Simulation summary

Within DFT-PBE, a (11-20) film of Ga3Al2Sb5 (about 9 Å thick ({110} on the underlying cubic axes), with Bi for the outermost Sb) is found to have a mean distance to the nearest neighbour of 2.696 Å, a height between the outermost atoms of 7.467 Å and a distance from a replaced site to the nearest atom of the rest of the film of 2.737 Å.
Within DFT-PBE, a thin film exposing the (001) face of intermetallic Fe$_{2}$Co (about 12 Å thick ({110} on the underlying cubic axes), with Mo for the outermost Fe) is found to have a mean distance to the nearest neighbour of 2.451 Å, a height between the outermost atoms of 10.45 Å and a distance from a replaced site to the nearest atom of the rest of the film of 2.634 Å.
The (010) surface of KSb2 (C2/m) (8.4 Å film) was studied in DFT-r2SCAN, where its mean distance to the nearest neighbour equals 3.050 Å, its distance between the film's outermost nuclei equals 6.769 Å and its shortest distance between two atoms equals 2.734 Å.
Within DFT (LDA), the (100) surface of In2GaAs3 (I-4m2) (6.2 Å film) is found to have a mean distance to the nearest neighbour of 2.527 Å, a distance between the film's outermost nuclei of 4.772 Å and a shortest distance between two atoms of 2.435 Å.
The (11-20) surface plane of cadmium mercury sulfide (CdHgS$_{2}$) (No. 156) (6.3 Å film) was studied in DFT-PBE, where its mean distance to the nearest neighbour equals 2.500 Å, its distance between the film's outermost nuclei equals 4.488 Å and its shortest distance between two atoms equals 2.460 Å.
Within DFT-PBEsol, the ordered Ga$_{0.8}$Al$_{0.2}$Bi (1 0 0) surface (Imm2) (4.5 Å thick film) is found to have a mean distance to the nearest neighbour of 2.708 Å, a distance between the film's outermost nuclei of 2.919 Å and a shortest distance between two atoms of 2.704 Å.
Within DFT-PBEsol, the (010) surface plane of AlInPAs (No. 6) (10.2 Å film) is found to have a mean distance to the nearest neighbour of 2.432 Å, a distance between the film's outermost nuclei of 8.684 Å and a shortest distance between two atoms of 2.334 Å.
The (100) surface plane of iridium cobalt germanide (IrCoGe$_{2}$) (No. 4) (9.5 Å film) was studied in DFT-PBEsol, where its mean distance to the nearest neighbour equals 2.382 Å, its distance between the film's outermost nuclei equals 8.988 Å and its shortest distance between two atoms equals 2.310 Å.
Within DFT-PBEsol, the (100) surface plane of Bi$_{2}$O$_{2}$Se (No. 139) (5.8 Å film) is found to have a mean distance to the nearest neighbour of 2.390 Å, a distance between the film's outermost nuclei of 4.144 Å and a shortest distance between two atoms of 2.117 Å.
Within DFT-r2SCAN, the (010) surface of In5NP3As (Imm2) (4.1 Å film) is found to have a mean distance to the nearest neighbour of 2.383 Å, a distance between the film's outermost nuclei of 6.018 Å and a shortest distance between two atoms of 2.060 Å.
Within DFT-PBE, the (0001) surface plane of scandium indium oxide (ScInO$_{3}$) (No. 148) (19.4 Å film) is found to have a mean distance to the nearest neighbour of 2.082 Å, a distance between the film's outermost nuclei of 17.30 Å and a shortest distance between two atoms of 2.004 Å.
A two-dimensional structure of tetragonal SnO (1 layer) was studied in PBE+D3(BJ), where its mean distance to the nearest neighbour equals 2.247 Å, its height between the outermost atoms equals 2.371 Å and its lattice constant a equals 3.816 Å.
The (100) surface plane of tantalum niobium oxide (TaNbO$_{5}$) (No. 31) (3.8 Å film) was studied in DFT-PBEsol, where its mean distance to the nearest neighbour equals 1.845 Å, its distance between the film's outermost nuclei equals 2.227 Å and its shortest distance between two atoms equals 1.806 Å.
Within DFT-PBEsol, the (11-20) surface plane of zirconium titanium nitride (ZrTiN$_{2}$) (No. 187) (6.1 Å film) is found to have a mean distance to the nearest neighbour of 2.034 Å, a distance between the film's outermost nuclei of 4.690 Å and a shortest distance between two atoms of 1.960 Å.
The (001) surface plane of intermetallic W$_{3}$Mo$_{2}$ (No. 12) (10.0 Å film) was studied in DFT-r2SCAN, where its mean distance to the nearest neighbour equals 2.648 Å, its distance between the film's outermost nuclei equals 8.631 Å and its shortest distance between two atoms equals 2.581 Å.
Within DFT-PBEsol, the (10-10) surface plane of tantalum niobium carbide (Ta$_{2}$NbC$_{3}$) (No. 164) (5.4 Å film) is found to have a mean distance to the nearest neighbour of 2.040 Å, a distance between the film's outermost nuclei of 4.285 Å and a shortest distance between two atoms of 2.009 Å.
The (110) surface plane of L10 PtNi (7.6 Å film) was studied in DFT-PBEsol, where its mean distance to the nearest neighbour equals 2.556 Å, its distance between the film's outermost nuclei equals 5.622 Å and its shortest distance between two atoms equals 2.542 Å.
Within DFT (LDA), the (100) surface plane of zirconium titanium oxide (ZrTiO$_{4}$) (No. 4) (9.7 Å film) is found to have a mean distance to the nearest neighbour of 1.931 Å, a distance between the film's outermost nuclei of 8.996 Å and a shortest distance between two atoms of 1.774 Å.
Within DFT-PBE, the (11-20) surface plane of gallium aluminum arsenide (Ga$_{4}$AlAs$_{5}$) (No. 160) (8.1 Å film) is found to have a mean distance to the nearest neighbour of 2.469 Å, a distance between the film's outermost nuclei of 6.635 Å and a shortest distance between two atoms of 2.448 Å.
Within DFT-PBEsol, the (110) surface plane of intermetallic Ti$_{2}$AgCu (No. 99) (4.5 Å film) is found to have a mean distance to the nearest neighbour of 2.534 Å, a distance between the film's outermost nuclei of 2.508 Å and a shortest distance between two atoms of 2.447 Å.
The (001) surface plane of intermetallic TiAl$_{4}$ (No. 12) (10.2 Å film) was studied in DFT-PBE, where its mean distance to the nearest neighbour equals 2.718 Å, its distance between the film's outermost nuclei equals 8.642 Å and its shortest distance between two atoms equals 2.668 Å.
The (11-20) surface plane of copper zinc sulfide (CuZnS$_{2}$) (No. 156) (7.5 Å film) was studied in DFT-PBE, where its mean distance to the nearest neighbour equals 2.236 Å, its distance between the film's outermost nuclei equals 6.149 Å and its shortest distance between two atoms equals 2.156 Å.
Within DFT-PBEsol, the (001) surface plane of rhodium telluride (Rh$_{3}$Te$_{4}$) (No. 12) (17.8 Å film) is found to have a mean distance to the nearest neighbour of 2.609 Å, a distance between the film's outermost nuclei of 16.95 Å and a shortest distance between two atoms of 2.563 Å.
The (010) surface of Zr3Ti2VC6 (C2/m) (9.6 Å film) was studied in DFT-PBE, where its mean distance to the nearest neighbour equals 2.083 Å, its distance between the film's outermost nuclei equals 7.941 Å and its shortest distance between two atoms equals 1.973 Å.
Within DFT-PBEsol, the (10-10) surface plane of intermetallic MnFe$_{2}$ (No. 164) (10.2 Å film) is found to have a mean distance to the nearest neighbour of 2.347 Å, a distance between the film's outermost nuclei of 9.114 Å and a shortest distance between two atoms of 2.243 Å.
The (001) surface plane of hafnium niobium nitride (HfNbN$_{2}$) (No. 59) (15.8 Å film) was studied in DFT-PBEsol, where its mean distance to the nearest neighbour equals 2.189 Å, its distance between the film's outermost nuclei equals 14.47 Å and its shortest distance between two atoms equals 2.148 Å.
The (11-20) surface plane of cesium lithium sulfide (CsLiS) (No. 194) (6.4 Å film) was studied in DFT-r2SCAN, where its mean distance to the nearest neighbour equals 2.639 Å, its distance between the film's outermost nuclei equals 5.022 Å and its shortest distance between two atoms equals 2.216 Å.
Within DFT-PBE, the (11-20) surface plane of intermetallic PtCuAl$_{3}$ (No. 156) (4.2 Å film) is found to have a mean distance to the nearest neighbour of 2.522 Å, a distance between the film's outermost nuclei of 2.224 Å and a shortest distance between two atoms of 2.505 Å.
Within DFT-PBE, the (010) surface plane of indium gallium aluminum arsenide (In$_{2}$GaAl$_{2}$As$_{5}$) (No. 8) (6.3 Å film) is found to have a mean distance to the nearest neighbour of 2.511 Å, a distance between the film's outermost nuclei of 4.865 Å and a shortest distance between two atoms of 2.444 Å.
Within DFT-PBEsol, a thin film exposing the (110) face of thallium iodide (TlI) (about 15 Å thick, with K for the outermost Tl) is found to have a mean distance to the nearest neighbour of 3.559 Å, a height between the outermost atoms of 11.88 Å and a distance from a replaced site to the nearest atom of the rest of the film of 3.523 Å.
Within DFT-r2SCAN, the (010) surface plane of aluminum indium nitride (Al$_{3}$InN$_{4}$) (No. 8) (6.4 Å film) is found to have a mean distance to the nearest neighbour of 1.856 Å, a distance between the film's outermost nuclei of 5.095 Å and a shortest distance between two atoms of 1.789 Å.
Within DFT-PBE, the (001) surface plane of yttrium hafnium oxide (Y$_{2}$HfO$_{5}$) (No. 63) (16.3 Å film) is found to have a mean distance to the nearest neighbour of 2.105 Å, a distance between the film's outermost nuclei of 14.42 Å and a shortest distance between two atoms of 1.967 Å.